compound	space group	system	measured	method	remark	result
MnV4O5	R-3m	-	-	r2SCAN+U	-	net magnetization 0.00 Bohr magnetons per atom
Ba5Mo2Tc3O15	P63/mmc	-	-	SCAN	-	V/N 13.4 Å^3/atom
Sc2V3Sb4	P21/m	-	-	r2SCAN+rVV10	-	calculated density 6.25 g cm⁻³; decomposition energy (negative if stable) 43 meV/atom; energy of cohesion 4.44 eV atom⁻¹; D(EF) 0.26 per eV per atom
AgCoS2	R-3m	-	-	r2SCAN+rVV10	-	calculated band gap Eg 0.58 eV
Ga(CO3)F	P-1	-	-	r2SCAN+rVV10	-	calculated density 3.92 g cm⁻³; decomposition energy (negative if stable) 26 meV/atom; energy of cohesion 5.28 eV atom⁻¹
Ni3MnFe2O8	Imma	-	-	r2SCAN+U	-	compression modulus 191 GPa
Hf3AlN	Cmcm	-	-	derived from VASP (SCAN) and from the RPA on formation and cohesion (on r2SCAN's orbitals)	-	absolute deviation of the functional's formation energy E_f from the RPA value 0.06 eV atom⁻¹
LiMn4C3	P4/mmm	double counting: fixed, bands: pbesol, kelvin: 600	-	PBEsol+DMFT at 600 K with a fixed double counting, paramagnetic	-	band gap of the paramagnetic state from DMFT 0.0 eV; DMFT mass enhancement 2.31; DMFT-calculated electronic heat capacity coefficient per f.u. 53.2 mJ/(mol K²); largest screened local moment along one axis from paramagnetic DMFT 1.02 μB; largest DMFT instantaneous local moment m_inst along the spin quantisation axis 2.17 μB
Fe3CuAl6	P4/mmm	-	-	r2SCAN	-	V/N 12.5 Å^3/atom
Ni2Fe10O15(SeO3)2	R-3c	-	-	r2SCAN+U+rVV10	-	formation enthalpy -1.45 eV atom⁻¹
Fe3CrMo2O12	P-1	-	-	r2SCAN+U	-	formation enthalpy -1.84 eV atom⁻¹
RbCeHgO3	Pmmn	-	-	r2SCAN	-	formation enthalpy -2.28 eV atom⁻¹
MnFeBO4	Pnma	-	-	r2SCAN+U	-	spin-spiral stabilization energy relative to the most stable collinear configuration 0.0 meV per magnetic atom; turn angle per unit length of the magnetic spiral 0 ° per nm; spin-spiral turn angle between the closest neighbors that turn, measured from collinear alignment 0.00 deg; fraction of the spin-twist energy cost canceled by competing exchange interactions 50 %
Ga5Si	C2/c	-	-	r2SCAN	-	calculated density 5.49 g cm⁻³; decomposition energy (negative if stable) 192 meV/atom; energy of cohesion 2.95 eV atom⁻¹; D(EF) 0.29 per eV per atom
VWCr2	F-43m	-	-	r2SCAN	-	V/N 13.4 Å^3/atom
RuO(PO4)	C2/c	-	-	a test of r2SCAN's magnetic order (no splitting calculated)	not an altermagnet	HSE06-calculated average altermagnetic (AM) splitting of opposite-spin bands 0.000 eV
RbAg(NO3)F (11-20) surface	P-6m2	-	-	r2SCAN	-	surface energy γ 0.21 J m⁻²
CrWO3 (01-12) surface	R-3	-	-	r2SCAN+U	-	ionization energy 4.46 eV
AgScTe3	Pnma	spin-unpolarized	-	r2SCAN+rVV10	-	formation enthalpy -0.68 eV atom⁻¹
α-manganese(III) oxide	Pbca	-	density = 4.89 g/cm³ (α, 298 K); Mn2O3 (ζ, perovskite, P-1): band gap = 0.45 eV (direct)	HSE06	-	calculated Eg^dir 2.26 eV; calculated density 5.03 g cm⁻³
tungsten mononitride	Pnma	-	-	r2SCAN	-	net magnetization 0.00 Bohr magnetons per atom
Co2Rh	I4/mmm	(110) surface	-	r2SCAN	-	surface energy γ 2.34 J m⁻²
Mg2Ti3	P4/nmm	-	-	r2SCAN	-	calculated density 3.35 g cm⁻³; decomposition energy (negative if stable) 31 meV/atom; energy of cohesion 3.46 eV atom⁻¹; D(EF) 0.48 per eV per atom
ZrSe2S	P21/m	-	-	HSE06	-	calculated Eg^dir 1.39 eV